Calculated properties

* Pd₃Pt₆Ag intermetallic (space group P3̄m1): r²SCAN ρλ figure of merit along the worst transport axis 14.7 ×10⁻¹⁶ Ω m², charge-current spin polarization Pj 3 %
* TmPtSn (space group P-62m): r²SCAN CIE L* 76, a* 1, CIELAB b* 8, CIE 1976 a,b chroma 8